DFT results

Crystal & Symmetry & System & Functional & Remark & Result \\
\hline
IrFeTiHf & F$\bar{4}$3m, No. 216 & neutral point defect v$_{Hf}$, 32-atom supercell & r2SCAN & doubtful: a reported test of magnetic order or of stability may not show what is said of it & net spin moment of the cell 9.356 μB \\
IrCa$_4$O$_6$ & R$\bar{3}$c, No. 167 & point defect S$_{O}$, on 1 of 24 sublattice sites & r2SCAN+D3(BJ)-ATM & - & net spin moment of the cell 4 μB; largest spin moment on one atom 0.529 μB \\